Simulation summary

When Sc4RhIr2 (R-3m) is calculated with DFT (r2SCAN), the plasma energy is 3.7 eV, the root mean square Fermi speed is 0.41 ×10⁶ m/s, the coupling weighted logarithmic mean phonon energy is 16 meV, the coupling weighted root mean square phonon energy is 21 meV, the lambda times mean square phonon energy is 120 meV² and the phonon energy below which half of lambda lies is 17 meV.